First-principles data

[RPBE] isolated Ni_ad on Ru(0001) (biaxial tension, ε = 1.5%) (remark: not checked against measurements): minimum activation energy for surface diffusion by hopping = 0.285 eV
[r2SCAN-D4//ωB97X-D3(BJ)] reactant complex of the gas-phase abstraction Ir(acac)3 + CH3 → Ir(CH3C(O)CHC(CH2)O)(acac)2 + CH4, doublet; acac: acetylacetonate (remark: not checked against measurements): enthalpy relative to the separated reactants at 298 K = -7.1 kJ/mol
[HSE] Si4O5N2/Si(001) stack, O atom (bonded to 2 Si at 1.62 to 1.65 Å with an angle of 168°; 4.4 Å from the defect's centre; 0.5 Å into the amorphous Si4O5N2 from the interface) at an O vacancy with added H (charge 0; spin moment 1 μB; 0.3 Å into the amorphous Si4O5N2 from the interface) in a stack (remark: one small model of the interface): ground-state intrinsic atomic orbital charge q_IAO of O = -0.90 e
[r²SCAN] orthorhombic nickel monosilicide in Pnma, carbon interstitial defect, C at the most stable site, with 3 Si and 3 Ni neighbors, relative to diamond (remark: not checked against measurements): heat of solution without zero-point correction = 3.14 eV
[PBEsol ΔSCF on HSE06 geometries] all-amorphous HfO2-on-InGaZnO4 stack, Hf atom (bonded to 6 O at 1.96 to 2.41 Å; 2.8 Å from the defect's centre; 4.6 Å into the amorphous HfO2 from the interface) at interstitial H (charge +1; 3.3 Å into the amorphous HfO2 from the interface) in a stack (remark: atoms' shifts narrowly missed their lab check; one small model of the interface; the frozen core made Hf's shifts 21% too large in test molecules): ΔE_B(Hf 4f) relative to the same atom in the defect-free system = 0.27 eV, initial-state component of the Hf 4f CLS vs. the same atom in the defect-free cell = 0.27 eV, core-hole screening contribution to the Hf 4f shift with respect to the same atom in the absence of the defect = 0.00 eV
[B3LYP-D4/C-PCM with no outer waters] [Pb(C6H6O7)(H2O)5] species in an aqueous medium, distorted pentagonal pyramidal, singlet, ligand bound by 1 carboxyl O, protonated at alcohol O and carboxyl O; ligand, in any protonation state: citrate: lead–carboxyl oxygen bond length = 2.357 Å, shortest Pb–OH2 bond length = 2.643 Å, greatest lead–oxygen bond length to an aqua ligand = 2.763 Å
[rev-vdW-DF2 on r2SCAN+rVV10 geometries] one Cl guest atom on free-standing monolayer 1H-WS2 with a top-and-bottom pair of V_S (closest possible), where the atom lands: net spin magnetic moment μ_s = 1 μ_B
[B3LYP-D4/C-PCM] first transition state in the aqueous cleavage of the W-O bond of WO2(OH)-OWO2OH (a cluster model of WO3) by HO2⁻ (keeping its O-O bond), 3 further explicit waters, etchant at 1 mol/L, a path on which the metal first binds the new group; at this point: W-O forms: absolute value of the imaginary frequency = 38 cm-1
[B3LYP-D4/C-PCM] second intermediate minimum along the reaction coordinate for Si–N scission by HF in the water-solvated silicon nitride model cluster Si(NH2)2(OH)-NHSiH3, 4 further explicit waters, etchant at 1 mol/L, associative path; at this point: adduct: Si(central)–N(leaving) bond length = 1.994 Å, Si–F bond distance (new bond) = 1.651 Å, angle between the newly formed bond and the leaving-group bond = 87 degrees
[binary-encounter-Bethe (BEB) theory on G0W0 levels//ωB97X-D3(BJ)] gaseous AsEt3, name: triethylarsine (remark: not checked against measurements): peak position of the electron-impact ionization cross section = 68 eV
[transition-state theory on r2SCAN+rVV10] H-Ge(111) surface with each top Ge atom singly terminated, etch step (*Ge)GeH2Cl + HCl(g) → *GeH + GeH2Cl2(g) (HCl breaking the last Ge-Ge back bond), 1.25 nm² surface cell (remark: this method missed its lab check on barriers): log10 of the reaction rate per free site in s⁻¹ from the gas phase at 1 Torr and 25 °C = -21.3, log10 of the reaction rate per free site in s⁻¹ from the gas phase at 1 Torr and 250 °C = -10.8, log10 of the reaction rate per free site in s⁻¹ from the gas phase at 1 Torr and 600 °C = -5.1, log10 of the elementary-step rate constant in s⁻¹ from the adsorbed state at T = 25 °C = -15.5, log10 of the elementary-step rate constant in s⁻¹ from the adsorbed state at T = 250 °C = -3.6
[r2SCAN+rVV10] clean Ir(111) surface, surface Ir atom (bonded to 9 Ir, and to N of the adsorbate; 0.1 Å above the adsorbate-free surface's top heavy atom; one of 2 alike) beside intact adsorbed Al(NMe2)3, adsorbed at a surface density of 0.98 × 10¹⁴ per cm²: length of the shortest iridium–iridium bond = 2.69 Å, longest Ir–Ir bond length = 2.82 Å, Ir–N bond length to the adsorbate = 2.17 Å